| crystal | space group | system | functional | computed min. direct gap [eV] |
|---|---|---|---|---|
| orthorhombic GaSBr | Pmn2_1, no. 31 | freestanding sheet, 2 ML | HSE06+D3 | 3.507 |
| monoclinic Sn2SSe3 | P2/m, no. 10 | - | HSE06 hybrid DFT | 1.604 |